[a mean-field microkinetic model on r²SCAN+rVV10//rev-vdW-DF2 (worse than guessing on published processes)] thermal ALD of Mo on Mo(111) from MoO2Br2, then Al(CH3)3, doses: 10 Pa for 2 s then 100 Pa for 10 s, with 5 s purges (remark: this model missed its lab check; a real surface may go on oxidising; saturation is unsure, as dense layers rebuild the surface; no growth of Mo, with solid Al2O3 favoured; that may be false, as this functional puts deposition too far uphill): net Mo GPC at 300 °C = 0.00 atoms/nm², net Mo GPC at 400 °C = 0.00 atoms/nm²